Computed values

formula  case  functional  remark  result
(0001)-oriented AlN whose top Al sites are 75% NH2-covered and otherwise NH3-covered  etch step *Al + *NH2 + HCl(g) + H2O(g) → *Al-Cl + H2O(g) + NH3(g) (HCl turning NH2 into NH3, with H2O as the proton's relay), 1.00 nm² cell  r2SCAN+rVV10  the polar slab has an unscreened field  new aluminum–chlorine bond length in the product 2.24 Å
Ir(111)-(2×2)-O (θ = 1/4, fcc sites)  surface Ir atom (bonded to 9 Ir, and to N of the adsorbate; 1.0 Å below the adsorbate-free surface's top heavy atom; one of 2 alike) beside intact adsorbed Zr(NMe2)4, coverage 0.98 per nm²  r2SCAN+rVV10  -  min. Ir-Ir bond distance 2.69 Å; max. Ir-Ir bond distance 2.86 Å; r(Ir_surf–N_ads) 2.16 Å
gas-phase reaction In(OiPr)3 + H2S → In(OiPr)2(SH) + iPrOH  -  transition-state theory on PBE0-D3(BJ)  not checked against measurements; the reactants first form a complex; the barrier from the reactants' complex may be much higher  base-10 logarithm of the per-molecule reaction rate in s⁻¹ at 300 °C and p(co-reactant) = 100 Pa 6.6; base-10 logarithm of the per-molecule reaction rate in s⁻¹ at 400 °C and p(co-reactant) = 100 Pa 6.0
amorphous Si3N4 with 4.3 NH2 and 4.3 NH per nm², carrying the product of N-H* + Ru(EtCp)(dmpd) → N-Ru(EtCp)* + Hdmpd  reaction Ru(EtCp)* + H2 → RuH(EtCp)* + H* (with that H on an atom that held the fragment), 1.16 nm² cell  HSE06-D3(BJ)//r2SCAN+rVV10  not checked against measurements; a higher saddle may lie on the way; an unconfirmed saddle; includes a rearrangement of the surface; its edge-sharing tetrahedra may be unusually reactive; one patch of a glass that a learned potential made; the precursor's own reaction is doubtful; the reference surface relaxed to a lower form; the slab has a lower form  E_TS − E_IS, with the adsorbed state as initial state (IS) 0.80 eV
atomic O adsorbed on amorphous SiO2 with 4.1 F per nm²  coverage 0.69 per nm²  r2SCAN+rVV10  distant slab atoms move, so it may depend on the cell's size; one small patch, and a learned potential made the glass; the surface is metastable, as it has a lower form; a bond of the surface opens  Q_Bader(adsorbate), net -0.83 e; vacuum level shift upon adsorption 0.04 eV; absolute value of the Hirshfeld magnetic moment on the adsorbate 0.00 μ_B
gas-phase dissociation BuPO3H2 → CH3CH2CH2CH2PO2OH + H  parent molecule: butylphosphonic acid  CCSD(T)//ωB97X-D3(BJ)  not checked against measurements  bond cleavage energy at 0 K 4.91 eV
bare Pt(111) surface  reaction [C4H9S]* + Hf(NMe2)4 → NMe2* + [C4H9S]Hf(NMe2)3 (Hf(NMe2)4 = tetrakis(dimethylamido)hafnium) at a full inhibitor layer of butanethiol (bound by BuSH → C4H9S* + ½ H2; 5.4 per nm²), less one molecule per cell,, 1.67 nm² cell  rev-vdW-DF2//r2SCAN+rVV10  not checked against measurements; a surface atom is drawn up, over an unknown barrier; from a constrained structure, not a true saddle  energy of the transition state with respect to the separated reactants 2.60 eV; E_TS − E_IS, with the adsorbed state as initial state (IS) 3.29 eV
wurtzite GaN with Lu on 8.33% of the cation sites  (0001) film at +2% biaxial strain, one quasi-random Ga44Lu4N48 cell  r2SCAN+rVV10  -  average Bader charge of Ga 1.65 e; average Bader charge of Lu 1.98 e; average Bader charge of N -1.68 e
gas-phase dissociative electron attachment e⁻ + BF3(NCMe) → BF3⁻ + MeCN  NCMe: acetonitrile  r2SCAN-D4//ωB97X-D3(BJ)  not checked against measurements  thermodynamic threshold energy at 0 K 0.74 eV
In-Ga-Zn oxide (amorphous, 4:2:3 metal atomic ratio)  O atom (neighbours In at 2.01 Å (which has 4 O), In at 2.17 Å (6 O), In at 2.30 Å (6 O), Zn at 2.32 Å (5 O); 2.28 Å from the defect) at an O vacancy (charge +2; the missing O was bonded to 2 In and 1 Zn; nearest metals Zn at 2.0 Å, In at 2.4 Å, In at 2.6 Å, In at 3.1 Å and Zn at 3.1 Å)  HSE06 ΔSCF on r2SCAN geometries  not checked against measurements; a learned potential made the glass; without the cell's charged background, about 0.2 eV higher per unit of positive charge  core-electron binding energy shift ΔCEBE of O 1s from the O mean in the defect-free film 0.16 eV
Sb substituting for Cu at the Σ5 (310)[001] symmetric tilt grain boundary in fcc Cu  one Sb atom per 0.20 nm² of boundary, pulled along its normal at 0 K with the lateral lattice held, 40-site bicrystal 3.6 Å across at its narrowest with boundaries 12 Å apart  RPBE  not checked against measurements; usually a few % past an instability  ideal tensile strength (maximum normal stress) 11.4 GPa
Y,Ge-codoped polar orthorhombic (Pca2_1) ZrO2 with Y on 6.25% and Ge on 3.12% of the cation sites and compensating vacancies on 1.56% of the O sites  stress-free, one quasi-random Zr29Y2GeO63 cell, lowest unconstrained path found for polarization reversal in 32 formula units  HSE06 on r2SCAN+rVV10 geometries  not checked against measurements  energy barrier for polarization reversal 23.9 meV per formula unit
bare NiAl(110)  C atom (bonded to 3 F and C) of intact adsorbed CF3COOH, coverage 1.08 per nm²  r2SCAN ΔSCF on r2SCAN+rVV10 geometries  its lab check passed, but had no case like this  C 1s core-electron binding energy (CEBE) from E_F on a scale anchored to one measured line 291.44 eV
carbon atom in an interstitial hole at the Σ5 (310)[001] symmetric tilt coincidence-site-lattice boundary in CsCl-structure RuAl  one solute atom per 0.84 nm²  DFT (r2SCAN)  not checked against measurements  Rice-Wang ΔW_sep per solute, no solute migration to a better surface site after cleavage (< 0 embrittling) -0.40 eV; areal change in separation energy caused by the solute, with no solute rearrangement to other sites on the fracture surface -0.08 J m-2; E_seg^FS of an interstitial solute from bulk RuAl, solute kept at its as-cleaved position (negative = bound) -1.22 eV
gas-phase reaction HfCpCl3 + Si(OH)(OSiH3)3 → HfCp(OH)Cl2 + SiCl(OSiH3)3  second reactant: a molecular model of a lone silanol; surface modeled: silica  PW6B95-D3(BJ)//ωB97X-D3(BJ)  not checked against measurements; the saddle lies below the separated products; another of the model's groups binds in the highest saddle, which may lie too low  Δ‡H at 298 K (singlet PES, referenced to separated reactants) 12.1 kJ/mol
InAs  Sn dopant on an As site, charge -1, no free-carrier scattering, 1e20 defects/cm³  PBEsol (partly with r2SCAN force constants) + T-matrix and Boltzmann transport  the same calculation in r2SCAN missed its lab check on dopants that give free carriers; the defect's scattering is probably a little low; the host's gap nearly or wholly closes in this functional  lattice thermal conductivity at room temperature with defect scattering from force-constant changes only 15.7 W/mK